Calculated properties

Crystal; Space group; System; Theory; Computed minimum direct band gap [eV]
AgAuAl2O4; P-6m2, #187; +3% [0001] uniaxial strain, lateral dimensions fixed; HSE06; 2.984